{"formula": "trigonal ordered Ga0.5Al0.5Sb", "sg": "P3m1, #156", "case": "(11-20) plane strained biaxially by -3%", "xc": "GGA-PBE", "lowest zone-center optical phonon frequency (negative if imaginary) [1/cm]": 34.23}
{"formula": "hexagonal ordered Ge0.75Si0.25", "sg": "P-6m2, #187", "case": "-3% strain applied along the [0001] axis", "xc": "r2SCAN meta-GGA", "lowest zone-center optical phonon frequency (negative if imaginary) [1/cm]": 49.30}
{"formula": "cubic HgTe", "sg": "F-43m, #216", "case": "-0.8% strain applied along the [110] axis", "xc": "DFT-LDA", "lowest zone-center optical phonon frequency (negative if imaginary) [1/cm]": 118.7}
{"formula": "wurtzite BeO", "sg": "P63mc, #186", "case": "(10-10) plane strained biaxially by +1.6%", "xc": "Tersoff (force field)", "lowest zone-center optical phonon frequency (negative if imaginary) [1/cm]": 396.2}
{"formula": "trigonal PtS2", "sg": "P-3m1, #164", "xc": "GFN1-xTB (tight binding)", "lowest zone-center optical phonon frequency (negative if imaginary) [1/cm]": -264.8}
{"formula": "MoRu2Ir2Al4", "sg": "P3m1", "xc": "PET-OMat-S (machine-learned potential)", "lowest zone-center optical phonon frequency (negative if imaginary) [1/cm]": 53.55}
{"formula": "delafossite CuO2Sc", "sg": "R-3m, #166", "case": "+1.2% strain applied along the [0001] axis", "xc": "GGA-PBEsol", "lowest zone-center optical phonon frequency (negative if imaginary) [1/cm]": 135.8, "mean high-frequency relative permittivity": 6.076, "zero-frequency electronic refractive index (directional average)": 2.465, "optical anisotropy Δn (ne − no)": -0.156}
{"formula": "hexagonal La4P2S3", "sg": "P-6m2, #187", "xc": "MACE-MPA-0 (machine-learned potential)", "lowest zone-center optical phonon frequency (negative if imaginary) [1/cm]": -30.03}
{"formula": "tetragonal AlNaSi", "sg": "P4/nmm, #129", "xc": "DFT-LDA", "lowest zone-center optical phonon frequency (negative if imaginary) [1/cm]": 114.5}
{"formula": "B2 RuZr", "sg": "Pm-3m, #221", "case": "(001) plane strained biaxially by -1.2%", "xc": "DFT-LDA", "lowest zone-center optical phonon frequency (negative if imaginary) [1/cm]": 200.6}
{"formula": "WS2", "case": "sheet, +3% biaxial strain in its plane", "xc": "DFT-LDA", "lowest zone-center optical phonon frequency (negative if imaginary) [1/cm]": 290.4}
{"formula": "trigonal CeO3Sr", "sg": "P3m1, #156", "case": "(0001) plane strained biaxially by -4.5%", "xc": "GGA-PBE", "lowest zone-center optical phonon frequency (negative if imaginary) [1/cm]": 107.0, "mean high-frequency relative permittivity": 5.586, "zero-frequency electronic refractive index (directional average)": 2.363}